We ran ωB97M-V//ωB97X-D3(BJ) on the gas-phase dissociation Hacnac⁺ → acnac + H⁺ (parent molecule: 4-methylamino-3-penten-2-one, acnac: the neutral radical of the 4-methylamino-3-penten-2-onato ligand) (remark: not checked against measurements) and found that its energy of dissociation at 0 K is 9.93 eV. We ran ωB97M-V//ωB97X-D3(BJ) on the gas-phase dissociation CH3CCl3⁺ (in loosely held pieces) → CH3CCl2 + Cl⁺ (parent molecule: 1,1,1-trichloroethane) (remark: not checked against measurements) and found that its energy of dissociation at 0 K is 5.58 eV. We ran ωB97M-V//ωB97X-D3(BJ) on the gas-phase dissociation TiCp(NMe2)⁺ (rearranged) → TiCp + NMe2⁺ (remark: not checked against measurements; a ground state's spin is unsure; the ion is taken intact, though it has a lower isomer) and found that its energy of dissociation at 0 K is 6.88 eV. We ran ωB97M-V//ωB97X-D3(BJ) on the gas-phase dissociation Si(tBu)F2⁻ → SiF2 + tBu⁻ (remark: not checked against measurements) and found that its energy of dissociation at 0 K is 3.21 eV. When the gas-phase dissociation AlMe(NH2)⁺ → AlMe + NH2⁺ is calculated with ωB97M-V//ωB97X-D3(BJ) (remark: not checked against measurements), the energy of dissociation at 0 K is 7.71 eV. We ran ωB97M-V//ωB97X-D3(BJ) on the gas-phase dissociation Ru(acac)2(CO)2⁺ → Ru(acac)(CO)2⁺ + acac (acac: acetylacetonato) (remark: not checked against measurements) and found that its energy of dissociation at 0 K is 3.30 eV. When anion dissociation (BOF2⁻ → BOF + F⁻, gas phase) is calculated with ωB97M-V//ωB97X-D3(BJ) (remark: not checked against measurements), the energy of dissociation at 0 K is 3.48 eV. When the Be + S⁺ dissociation channel of gas-phase BeS⁺ is calculated with ωB97M-V//ωB97X-D3(BJ) (remark: not checked against measurements), the energy of dissociation at 0 K is 4.70 eV. When anion dissociation (SiHCl2I⁻ → SiCl2I + H⁻, gas phase) is calculated with ωB97M-V//ωB97X-D3(BJ) (remark: not checked against measurements), the energy of dissociation at 0 K is 3.95 eV. When the gas-phase dissociation SiI(OMe)3⁺ → Si(OMe)3 + I⁺ is calculated with ωB97M-V//ωB97X-D3(BJ) (remark: not checked against measurements), the energy of dissociation at 0 K is 5.03 eV. We ran ωB97M-V//ωB97X-D3(BJ) on anion dissociation (CFCl2Br⁻ → CCl2Br + F⁻, gas phase) (remark: not checked against measurements) and found that its energy of dissociation at 0 K is 2.40 eV. When the dissociation of WF5(OH)⁻ into WF4(OH)⁻ and F in the gas phase is calculated with ωB97M-V//ωB97X-D3(BJ) (remark: not checked against measurements; a ground state's spin is unsure), the energy of dissociation at 0 K is 5.58 eV. When the gas-phase reaction B(SiH3)⁻ → B + SiH3⁻ is calculated with ωB97M-V//ωB97X-D3(BJ) (remark: not checked against measurements), the energy of dissociation at 0 K is 2.04 eV. When the gas-phase dissociation TiCp2Me2⁻ → TiCp2Me⁻ + CH3 is calculated with ωB97M-V//ωB97X-D3(BJ) (remark: not checked against measurements), the energy of dissociation at 0 K is 2.15 eV. We ran ωB97M-V//ωB97X-D3(BJ) on the gas-phase dissociation SnMe3Ph⁺ → SnMe2Ph + CH3⁺ (remark: not checked against measurements) and found that its energy of dissociation at 0 K is 4.29 eV. When the gas-phase dissociation Ti(tBu)Cl3⁻ → TiCl3⁻ + tBu is calculated with ωB97M-V//ωB97X-D3(BJ) (remark: not checked against measurements), the energy of dissociation at 0 K is 2.04 eV. When the gas-phase dissociation NbO(OH)⁺ → NbO + OH⁺ is calculated with ωB97M-V//ωB97X-D3(BJ) (remark: not checked against measurements), the energy of dissociation at 0 K is 10.39 eV. We ran ωB97M-V//ωB97X-D3(BJ) on the gas-phase dissociation CoH(chd)⁻ → Co(chd)⁻ + H (chd: 1,3-cyclohexadiene) (remark: not checked against measurements; a ground state's spin is unsure) and found that its energy of dissociation at 0 K is 3.35 eV. We ran ωB97M-V//ωB97X-D3(BJ) on the gas-phase dissociation InEt(hmds)⁻ → In(hmds)⁻ + C2H5 (hmds: bis(trimethylsilyl)amido) (remark: not checked against measurements) and found that its energy of dissociation at 0 K is 2.13 eV. When the gas-phase dissociation Rh(acac)2⁻ → Rh(acac) + acac⁻ (acac: acetylacetonato) is calculated with ωB97M-V//ωB97X-D3(BJ) (remark: not checked against measurements; a ground state's spin is unsure; spin-contaminated), the energy of dissociation at 0 K is 2.66 eV. We ran ωB97M-V//ωB97X-D3(BJ) on the gas-phase dissociation TaOBr⁻ → TaO + Br⁻ (remark: not checked against measurements) and found that its energy of dissociation at 0 K is 2.26 eV. When the gas-phase dissociation Mo(O)Et⁺ (rearranged) → MoEt⁺ (rearranged) + O is calculated with ωB97M-V//ωB97X-D3(BJ) (remark: not checked against measurements; a ground state's spin is unsure), the energy of dissociation at 0 K is 5.51 eV. When the gas-phase dissociation GeMe3(StBu)⁺ → GeMe3⁺ + StBu is calculated with ωB97M-V//ωB97X-D3(BJ) (remark: not checked against measurements), the energy of dissociation at 0 K is 1.65 eV. We ran ωB97M-V//ωB97X-D3(BJ) on the gas-phase dissociation AlH(vinyl)⁺ → Al(vinyl) + H⁺ (remark: not checked against measurements) and found that its energy of dissociation at 0 K is 8.78 eV. When the gas-phase dissociation InMe2(tBu)⁺ → InMe(tBu)⁺ + CH3 is calculated with ωB97M-V//ωB97X-D3(BJ) (remark: not checked against measurements), the energy of dissociation at 0 K is 1.31 eV. When anion dissociation (HfCl2⁻ → HfCl + Cl⁻, gas phase) is calculated with ωB97M-V//ωB97X-D3(BJ) (remark: not checked against measurements), the energy of dissociation at 0 K is 2.93 eV. We ran ωB97M-V//ωB97X-D3(BJ) on the unimolecular decomposition of the isolated RuF3(OH) cation to RuF3 + OH⁺ (remark: not checked against measurements) and found that its energy of dissociation at 0 K is 4.96 eV. When the gas-phase dissociation GaMe2Br⁻ → GaMeBr + CH3⁻ is calculated with ωB97M-V//ωB97X-D3(BJ) (remark: not checked against measurements), the energy of dissociation at 0 K is 3.62 eV. When the gas-phase reaction Al(SiH3)⁻ → Al + SiH3⁻ is calculated with ωB97M-V//ωB97X-D3(BJ) (remark: not checked against measurements), the energy of dissociation at 0 K is 1.59 eV. When OsOCl⁺ formation from gaseous OsO2Cl⁺ by neutral loss of O is calculated with ωB97M-V//ωB97X-D3(BJ) (remark: not checked against measurements; a ground state's spin is unsure), the energy of dissociation at 0 K is 5.16 eV. We ran ωB97M-V//ωB97X-D3(BJ) on the gas-phase dissociation MoClBr4⁻ → MoBr4 + Cl⁻ (remark: not checked against measurements) and found that its energy of dissociation at 0 K is 2.52 eV. When the gas-phase dissociation Nb(NtBu)F⁺ → NbF + NtBu⁺ (rearranged) is calculated with ωB97M-V//ωB97X-D3(BJ) (remark: not checked against measurements), the energy of dissociation at 0 K is 4.40 eV.